Simulation summary

At the one-shot HSE06 on r2SCAN+rVV10 orbitals and geometries level, a freestanding Hf<sub>0.5</sub>Zr<sub>0.5</sub>O<sub>2</sub> membrane with (101) faces and 6 cation layers, derived from the tetragonal P42/nmc polymorph (indexed on a 3.6 × 3.6 × 5.2 Å cell, Hf and Zr in alternate planes, bare, doped with 1 Ta for Hf and 1 N for O per 45 Å² cell, dopants in the middle layers) (remark: not checked against measurements; the doped film is only metastable) shows a solution energy, taking up monoclinic TaON and giving off monoclinic HfO<sub>2</sub> of 0.543 eV per Ta.

At the DFT-r2SCAN level, Cr migration by the vacancy mechanism in NbN (space group P-6m2) (on Nb's site, paired with a vacancy of Nb) shows a Bader charge on Cr at the saddle point of 1.15 e, a Cr magnetic moment at the saddle point of 2.58 μB, a relaxation volume at the saddle point of -4.0 Å^3, a d<sub>min</sub>(Cr-N) at the TS of 2.13 Å and a d<sub>min</sub>(Cr-Nb) at the TS of 2.73 Å.

At the DFT-r2SCAN level, a Zn atom (bonded to 4 O; 3.17 Å from the defect) at an O vacancy (charge +2; the missing O was bonded to 1 Ga and 2 Zn; nearest metals Ga at 1.8 Å, Zn at 2.1 Å, Zn at 2.5 Å, Zn at 3.2 Å and Zn at 3.6 Å) in amorphous Ga-Zn oxide (Ga:Zn = 1:5) (remark: not checked against measurements; a learned potential made the glass; without the cell's charged background, about 0.2 eV higher per unit of positive charge; with the core hole its sign may differ) shows a ΔE<sub>B</sub>(Zn 1s, initial state) with respect to the pristine-film Zn average of -0.39 eV and an initial-state contribution to the Zn 1s binding energy shift, referenced to the same atom with no defect present of 0.17 eV.

At the r2SCAN with half a core hole level, an O atom (neighbours Ga at 1.84 Å (which has 4 O), In at 2.12 Å (5 O), In at 2.21 Å (6 O); 2.47 Å from the defect) at an O vacancy (charge 0; the missing O was bonded to 2 In and 2 Ga; nearest metals Ga at 1.7 Å, Ga at 1.8 Å, In at 2.0 Å, In at 2.4 Å and In at 3.5 Å) in a-In–Ga–Zn–O with cation ratio In:Ga:Zn = 3:2:1 (remark: such values missed their lab check; a learned potential made the glass; includes a lasting rearrangement of the glass) shows an O K-edge XANES onset shift (same atom, with defect minus without) of -0.31 eV and an O K-edge NEXAFS centroid shift referenced to the same atom without the defect of -0.37 eV.

According to RPBE on r2SCAN geometries, substitutional Na on the Al site (NaAl) in cubic Al1 Sc1 (space group Pm-3m, cubic) (remark: not checked against measurements) has a dissolution energy of Na with elemental bulk Na and Al as reference states of 1.75 eV.

According to DD-PBE0 on HSE06 geometries, Al on Si's site next to Y on Hf's site in HfSiO4 (space group I41/amd) (charge -1, spin 1/2, about Cs symmetry, nucleus: Hf with 8 O at 2.09 to 2.26 Å, 2.26 Å from the atom with the most spin) has a ∫(ρ↑ − ρ↓) dV over the atom's Voronoi cell of -0.011 electrons.

At the PBEsol on rescaled r2SCAN geometries level, Ar trapped at a vacancy of Mo in cubic Al1 Mo3 (space group Pm-3n, cubic) (Ar with 6 Mo and 4 Al neighbors) (remark: not checked against measurements) shows an interstitial Ar–vacancy binding energy without zero-point correction (positive = attractive) of 6.54 eV and a vacancy trap binding energy for the argon interstitial (attraction positive, r2SCAN ZPVE included) of 6.56 eV.

According to ωB97M-V//ωB97X-D3(BJ), the gas-phase ion-pair formation e⁻ + PH(NEtMe)2 → PH(NEtMe)⁻ + NEtMe⁺ (rearranged) + e⁻ (remark: not checked against measurements) has a 0 K thermochemical limit for the reaction of 7.30 eV.

According to r2SCAN molecular dynamics, a recoiling Si atom in Si2N2O (sinoite structure, axes c < b < a, bonded to 3 N and 1 O, 200-atom cell at 0 K, kicked about 3° off the line of one of its bonds, away from that neighbour, 68° from pointing at a bonded neighbour, 81° from the c axis, on a line that passes 1.6 Å from the N atom 0.7 Å ahead, one trajectory after a recoil of 42.8 eV) has a recoil atom kinetic energy after 3.28 fs of 39.72 eV, a recoil atom kinetic energy after 5.29 fs of 37.51 eV, a recoil atom kinetic energy after 7.35 fs of 35.53 eV, a recoil atom kinetic energy after 10.92 fs of 31.81 eV, a recoil atom kinetic energy after 16.25 fs of 26.67 eV and a recoil atom kinetic energy after 24.68 fs of 21.63 eV.

At the PBEsol on r2SCAN geometries level, dissolved Zn in RuTi (space group Pm-3m) (rich limits set by the pure elements or spontaneous vacancies, ignoring other compounds) (remark: the same calculation in r2SCAN missed its lab check; this route is in doubt) shows an equilibrium E<sub>a</sub> for Ru-vacancy-assisted diffusion from the ground-state site, Ru-rich of 8.74 eV and an activation energy for Ru-vacancy-mediated diffusion at equilibrium under Ti-rich conditions, referenced to the most stable site of 5.24 eV.

According to DFT-r2SCAN, an As vacancy near the interface of pseudomorphic In0.5Ga0.5P on GaAs(001) (4.9 Å into the GaAs from interface 1, at a site bonded to 4 Ga) (remark: one site in one model; shallow levels aren't counted; the defect moves or rebonds away from this site) has a most stable defect charge state with the Fermi energy at the valence-band maximum of GaAs of 1 e and a q (E<sub>F</sub> at GaAs CBM) of -3 e.

At the harmonic transition-state theory on optB88-vdW//rev-vdW-DF2 level, the reaction Al(CH3CH(CH2)CH3)(Me-amd)* → Al(CH3CH(CH2)CH3)* + Me-amd* on Al/Cu-terminated η2-CuAl(001) (axes b < c < a) (Me-amd: N,N'-dimethylacetamidinate) (remark: the same calculation in rev-vdW-DF2 missed its lab check on barriers; a much lower path may exist) shows a 200 °C forward rate constant, log10(k/s⁻¹) of 2.0, a 300 °C forward rate constant, log10(k/s⁻¹) of 4.1, a 400 °C forward rate constant, log10(k/s⁻¹) of 5.6 and a log10(k<sub>rev</sub>/s⁻¹) at 300 °C, per site at unit coverages of 6.8.

According to r2SCAN on PBEsol geometries, Mo<sub>60</sub>Si<sub>15</sub>C<sub>25</sub> as a non-crystalline solid (structure obtained by quenching the liquid) (remark: some light atoms bonded to each other; a learned potential made the glass) has an estimated proportion of the projected density of states (PDOS) at E<sub>F</sub> due to Mo of 95 %, an estimated proportion of the projected density of states (PDOS) at E<sub>F</sub> due to Si of 2 % and an estimated proportion of the projected density of states (PDOS) at E<sub>F</sub> due to C of 4 %.

At the HSE06 on r2SCAN geometries level, a Zn atom (bonded to 4 O; 3.30 Å from the defect) at interstitial H (charge +1; as a hydroxyl; nearest metals Zn at 2.3 Å, Zn at 2.4 Å, Zn at 2.8 Å, Zn at 2.8 Å and Zn at 2.8 Å) in amorphous In-Zn oxide (In:Zn = 1:5) (remark: such values missed their lab check; a learned potential made the glass) shows a ⁶⁷Zn quadrupole coupling constant (C_Q) of 27.2 MHz.

According to B2GP-PLYP-D3(BJ)//ωB97X-D3(BJ), the gas-phase dissociative ionization e⁻ + Nb(SiMe3)F4 → NbF4⁺ + SiMe3 + 2 e⁻ (remark: not checked against measurements) has a 0 K thermochemical limit for the reaction of 10.27 eV.

According to ωB97M-V/C-PCM//B3LYP-D4, wet-etch cleavage of the Si-C bond of SiF<sub>3</sub>-CH<sub>2</sub>OH by OH⁻ in water (cluster stand-in for an as-deposited or plasma-exposed low-k film) (3 additional explicit water molecules, 1 M etchant, associative pathway, not the lowest path found) (remark: this method missed its lab check) has a Δ‡G at 25 °C (greatest increase from the reactants or any preceding local minimum) of 139.2 kJ mol⁻¹.

According to r2SCAN ΔSCF on HSE06+D3(BJ) geometries, a W atom (bonded to 5 Se at 2.47 to 2.52 Å; 2.9 Å from the defect's centre; 3.0 Å into the monolayer WSe2 from the other interface) at a Se vacancy with added 2 F (charge -1; spin moment 1 μB; 1.3 Å into the monolayer WSe2 from the interface) in a stack of amorphous HfO<sub>2</sub> film on a monolayer of WSe<sub>2</sub> (remark: atoms' shifts narrowly missed their lab check; one small model of the interface; the mean of any spin-split line) has a W 4f BE shift vs. the same atom without the defect of -0.50 eV.

According to HSE06 on r2SCAN+rVV10 geometries, antipolar orthorhombic (Pbca) ZrO2 with Ba on 3.12% of the cation sites and Ta on 6.25% of the cation sites (stress-free, one quasi-random Zr29Ta2BaO64 cell) (remark: not checked against measurements) has a relative energy with respect to the ferroelectric Pca2_1 phase of -7.8 meV per formula unit.

At the DFT-r2SCAN level, an O vacancy with added H and F near the interface of HfO2/SiO2 on Si(001) (d = 0.1 Å from interface 1 (upper Si(001)/a-SiO<sub>2</sub> interface) into amorphous SiO<sub>2</sub>) (remark: one site in one model; this method missed its lab check) shows a length of the Si-H bond, charge 0 of 1.489 Å, a Si-H stretch harmonic vibrational frequency in the 0 charge state of 2145 cm⁻¹, a Si-H stretching-mode wavenumber including anharmonicity, charge state 0 of 2062 cm⁻¹, a harmonic Si-D bond-stretching wavenumber, charge state q = 0 of 1543 cm⁻¹ and an anharmonic Si-D stretching frequency, charge state 0 of 1500 cm⁻¹.

At the harmonic transition-state theory on rev-vdW-DF2 level, the reaction Ir(cyclo[CCH2CH2CHCHCH2CH2CH])* → Ir* + cyclo[CCH2CH2CHCHCH2CH2CH]* on Ir(111) precovered with 3.9 N per nm² (1.03 nm² cell) (remark: this method missed its lab check on clean surfaces' barriers; a lower path may have been missed; DFT didn't follow the whole path; the saddle is mainly another motion than the bond's breaking) shows a 200 °C forward rate constant, log10(k/s⁻¹) of -18.0, a 300 °C forward rate constant, log10(k/s⁻¹) of -12.4 and a 400 °C forward rate constant, log10(k/s⁻¹) of -8.6.

According to DFT-HSE06, W substituting for Ga, with H added, near the a-Al<sub>2</sub>O<sub>3</sub>/a-InGa<sub>3</sub>Zn<sub>2</sub>O<sub>8</sub> interface (6.4 Å deep in a-InGa<sub>3</sub>Zn<sub>2</sub>O<sub>8</sub>, measured from interface 1) (remark: one site in one model; includes a wider rearrangement of the stack; an unsure charge correction; not checked against measurements) has a H binding energy relative to interstitial H 5.5 Å into a-InGa<sub>3</sub>Zn<sub>2</sub>O<sub>8</sub>, positive if bound, E<sub>F</sub> at the VBM of a-InGa<sub>3</sub>Zn<sub>2</sub>O<sub>8</sub> of 0.26 eV, a hydrogen binding energy with respect to interstitial H 5.5 Å into amorphous InGa<sub>3</sub>Zn<sub>2</sub>O<sub>8</sub> (positive = bound), Fermi level in the middle of the amorphous InGa<sub>3</sub>Zn<sub>2</sub>O<sub>8</sub> band gap of 0.26 eV and a binding energy (positive if bound) relative to interstitial H 5.5 Å into the amorphous InGa<sub>3</sub>Zn<sub>2</sub>O<sub>8</sub>, Fermi level at the CBM of amorphous InGa<sub>3</sub>Zn<sub>2</sub>O<sub>8</sub> of 0.47 eV.

According to DFT-PBEsol, Mg and Zr co-doped wurtzite AlN (16.7% and 16.7% of cation sites, respectively) ((0001) film, -3% biaxial strain, one Al<sub>32</sub>Mg<sub>8</sub>Zr<sub>8</sub>N<sub>48</sub> SQS, lowest-barrier unconstrained switching path found, 48 f.u.) (remark: not checked against measurements) has a ΔE<sub>sw</sub> (switching barrier) of 65.2 meV per formula unit.

According to HSE06 ΔSCF on r2SCAN geometries, a S–Ga defect pair (SC–GaSi) in 4H-carborundum (4H polytype, charge +1, on the Si site with 4 C at 1.89 to 1.90 Å and the C site with 4 Si at 1.89 Å, atom: C with 3 Si at 1.85 to 1.86 Å and 1 Ga at 1.95 Å, 1.9 Å from the defect) (remark: such values missed their lab check) has a carbon 1s core-electron binding energy minus its value at the same site in the defect-free lattice of -0.06 eV and a ΔE<sub>B</sub>(C 1s) relative to the perfect-crystal C site average of -0.03 eV.

According to HISS, interstitial H in zinc-blende GaP (space group F-43m) (net spin 1 μB at charge 0 and 0 μB at charge -1, in a metastable form at charge 0) (remark: one charge is never the lowest (negative U); such values missed their lab check) has a reorganization energy in charge state 0, from the optimized geometry of charge state -1 of 0.66 eV, a Huang–Rhys factor in charge state 0, starting from the geometry of charge state -1 of 34, a 1D effective phonon energy ħΩ, charge 0, 0/-1 CCD of 19 meV, a reorganization energy in charge state -1, from the optimized geometry of charge state 0 of 0.49 eV, a Huang–Rhys factor in charge state -1, starting from the geometry of charge state 0 of 21 and a 1D effective phonon energy ħΩ, charge -1, 0/-1 CCD of 22 meV.